formula & theory & remark & cross-layer diffusion barrier starting at the landing site [eV] \\
\hline
one Y atom on free-standing monolayer 1H-TaS2 with two S vacancies, one in each face and as close as they can be & rev-vdW-DF2 & not checked against measurements & 2.62 \\